First-principles data

Task: estimate the PBE0-D3(BJ)//ωB97X-D3(BJ) result for the reaction ZnH(NH2)(g) → Zn(NH2)(g) + H(g) (remark: not checked against measurements).
Answer: bond dissociation energy at 0 K 3.33 eV

Task: estimate the PBE0-D3(BJ)//ωB97X-D3(BJ) result for the gas-phase dissociation NbMe → Nb + CH3 (remark: not checked against measurements).
Answer: bond dissociation energy at 0 K 2.47 eV

Task: estimate the ωB97M-V//ωB97X-D3(BJ) result for the gas-phase dissociation CH2OMe → OCH3 + CH2 (parent molecule: methoxymethyl radical) (remark: not checked against measurements).
Answer: bond dissociation energy at 0 K 4.15 eV

Task: estimate the CCSD(T)//ωB97X-D3(BJ) result for the gas-phase dissociation ZnMe(CF3) → ZnMe + CF3 (remark: not checked against measurements).
Answer: bond dissociation energy at 0 K 3.36 eV

Q: What does B2GP-PLYP-D3(BJ)//ωB97X-D3(BJ) give for the gas-phase dissociation MoPhCl5 → MoCl5 + Ph (remark: not checked against measurements)?
A: The bond dissociation energy at 0 K is 1.18 eV.

Task: estimate the CCSD(T)//ωB97X-D3(BJ) result for the reaction MoBr(CO)3(g) → Mo(CO)3(g) + Br(g) (remark: not checked against measurements).
Answer: bond dissociation energy at 0 K 3.02 eV

Q: What does ωB97M-V//ωB97X-D3(BJ) give for the gas-phase dissociation Ru(acac)3 → Ru(acac)2 + acac (acac: acetylacetonato) (remark: not checked against measurements)?
A: The bond dissociation energy at 0 K is 3.19 eV.

Q: What does r2SCAN-D4//ωB97X-D3(BJ) give for the gas-phase dissociation LaH3 → LaH2 + H (remark: not checked against measurements)?
A: The bond dissociation energy at 0 K is 2.80 eV.